{"compound": "hexagonal La2O3", "space_group": "P-3m1", "system": "Ge–F complex (Ge_La–F_O), in its lowest form at each charge", "method": "r²SCAN", "remark": "not checked against measurements", "lowest principal value of the force dipole tensor at defect charge q = 0 (positive when it dilates the crystal) [eV]": -0.1, "intermediate principal elastic dipole component, charge 0 (sign convention: positive = expansive) [eV]": 0.8, "largest principal value of the elastic dipole tensor in charge state 0 (positive for lattice expansion) [eV]": 5.0}
{"compound": "Al(Me-amd)Cl2 adsorbed on Al-terminated θ-CuAl2(001)", "system": "Me-amd: N,N'-dimethylacetamidinate", "method": "detailed balance with unit sticking on optB88-vdW//rev-vdW-DF2", "remark": "the same calculation in rev-vdW-DF2 missed its lab check on binding energies", "log10 of the desorption rate constant in s⁻¹ at 200 °C": 0.2}
{"compound": "zinc blende AlN co-doped with 25% Be and 25% Hf on the cation sites", "system": "stress-free, one quasi-random Al24Be12Hf12N48 cell", "method": "r2SCAN+rVV10", "ECN(N)": 3.8, "mean interatomic distance from N to its bonded neighbors [angstrom]": 1.908}
{"compound": "the reaction AlH(CH3)2Cl* + NiCl* → Al(CH3)2Cl* + NiHCl* on Al-terminated NiAl(100)", "method": "rev-vdW-DF2", "remark": "this method missed its lab check; a bond is so stretched that an adsorbate may be little more than its pieces; further bonds break past the saddle", "energy barrier measured from the isolated adsorbed reactants [eV]": 0.77}
{"compound": "clean (001)-oriented slab of monoclinic WO3", "system": "etch step HF(g) → F (on 1 W) + H (on 1 O) (HF splitting its H-F bond, starting over W and O), 1.08 nm² cell", "method": "transition-state theory on ωB97M-V//r2SCAN+rVV10", "remark": "not checked against measurements", "base-10 logarithm of the forward rate constant in s⁻¹ at 25 °C, with the adsorbed state as the initial state": 10.6, "base-10 logarithm of the forward rate constant in s⁻¹ at 250 °C, with the adsorbed state as the initial state": 11.4, "base-10 logarithm of the forward rate constant in s⁻¹ at 600 °C, with the adsorbed state as the initial state": 11.8}
{"compound": "a free-standing (100) film of 7 cation layers cut from rock salt (Fm-3m) MgO", "system": "3×3 cell, bare, doped with 1 Zn for Mg per 79 Å² cell, dopants in the middle layers", "method": "r2SCAN+rVV10", "remark": "not checked against measurements", "solution energy (taking up wurtzite ZnO and giving off rock-salt MgO) [eV per Zn]": 0.131, "magnitude of the dopant-induced change in the vacuum potential step across the slab [eV]": 0.00}
{"compound": "wet-chemical oxidation of silicon by an aqueous NH3/H2O2 mixture as modeled at the Si-Si bond of the SiH(SiH3)F-SiH3 cluster", "system": "3 further explicit waters, etchant at 1 mol/L, its parts already together, multistep oxidation", "method": "ωB97M-V/SMD//B3LYP-D4", "remark": "this method missed its lab check; the change with temperature is unreliable", "Gibbs free energy barrier at 80 °C (largest rise from the reactants or any preceding minimum) [kJ mol⁻¹]": 45.7, "log10 of the pseudo-first-order Eyring rate constant per bond in s⁻¹ at 80 °C and 1 mol/L preassociated etchant": 6.1}
{"compound": "substitutional In on an Hf site near the amorphous HfO2/amorphous In3GaZn2O8 interface", "system": "2.1 Å into the amorphous HfO2 from interface 1, at a site bonded to 8 O", "method": "TASK", "remark": "one site in one model; a metastable level in HSE06; involves a charge at which the stack's own anions bond to each other; the same calculation in HSE06 missed its lab check", "thermodynamic transition level ε(+1/0) relative to the valence band maximum of amorphous In3GaZn2O8 [eV]": 0.04}